1. AlB2-type hafnium diboride, +2% axial strain in the [1-100] direction: PET-OMAD-S (machine-learned potential) energy relative to the unstrained structure 5.805 meV/atom, applied uniaxial stress (σ > 0 for tension) 9.701 GPa
2. AuLu3O6 (P-1): SevenNet-l3i5 (machine-learned potential) formation energy -2.81 eV/atom
3. CdSe4TeZn4 (R3m), -0.8% equibiaxial strain in (11-20): M08-HX theoretical E_g 3.20 eV
4. WRh2Cu (I4/mmm): r2SCAN meta-GGA lowest zone-center optical phonon frequency (negative if imaginary) 136.8 cm-1
5. AgPdS4V2 (P-3m1): DFT-LDA theoretical E_g 0.00 eV
6. VFe4AlSi2 (R-3m): DFT (PBEsol) V/N 10.6 Å³/atom
7. As2In3N (P3m1), +2% equibiaxial strain in (10-10): MS0 density of states within about 0.2 eV of the Fermi energy 0.116 states/eV per atom, energy relative to the unstrained structure 5.120 meV/atom, avg. in-plane stress (+ = tension) 2.061 GPa
8. ZrZn6 (Fm-3m): r2SCAN meta-GGA V/N 18.2 Å³/atom
9. PtS3SeSn (C2/m): r2SCAN meta-GGA CBM effective mass 0.42 m₀
10. tetragonal lanthanum orthoniobate, -1.5% axial strain in the [001] direction: r2SCAN+SOC energy relative to the unstrained structure 1.342 meV/atom, applied uniaxial stress (σ > 0 for tension) -2.037 GPa
11. CaCuIr (Imma): LAK density of states within about 0.2 eV of the Fermi energy 0.746 states/eV per atom
12. CaLaPd2Sb2 (P-3m1): DFT (PBEsol) V/N 24.0 Å³/atom